Calculations on the Si_B–V_B complex in h-boron nitride (at the measured lattice, charge -1, spin 1/2, about C1 symmetry, nucleus: B with 3 N at 1.40 to 1.47 Å, 1.4 Å from the atom with the most spin) with r2SCAN on HSE06 geometries (remark: in a test radical the isotropic part was over 25% off the all-electron value) yield an isotropic ¹¹B hyperfine coupling constant of -12.7 MHz and a b(¹¹B) (A∥ = a + 2b) of 4.54 MHz.